Computed values

Compound & Space group & Functional & Remark & Result \\
\hline
HoFeCo & Imma & r2SCAN+rVV10 & 4f moments left out & total magnetic moment per atom 1.04 μB/atom \\
triclinic Sn4TiO10 & P-1 & TASK & - & calculated difference between the minimum direct gap and the fundamental gap with the TASK functional 0.21 eV \\
trigonal ScSrIO6 & P-31c & an optimally tuned hybrid (PBE-based, with a spin-orbit correction) & - & calculated difference between the minimum direct gap and the fundamental gap with the optimally tuned hybrid functional 0.16 eV \\
MgNb2O6 & Pbcn & r²SCAN & - & absorption length at 30.4 nm (TDDFT) 12.0 nm; absorption length at 58.4 nm (TDDFT) 8.2 nm; 30.4 nm reflectivity calculated with time-dependent DFT 1.11 %; 58.4 nm reflectivity calculated with time-dependent DFT 8.6 % \\